Simulation summary

compound	theory	energy change from the start [eV]
Si: the Si(001) surface with 1 Cl, 3 Ge and 2 Si added, structure 83a1b3	r2SCAN meta-GGA	-0.42
Al2O3: the α-Al2O3(0001) surface with 2 Cl and 2 H added, structure 9530a8	PBEsol	-1.69
SiO2: α-quartz with 1 O and 1 P added, and 1 Si removed, in charge state +1, structure 3d19b7	PBEsol	-2.35
HfO2: the (−111) surface of monoclinic HfO2 with 3 O and 2 H added, structure 0c3a89	r2SCAN meta-GGA	-0.93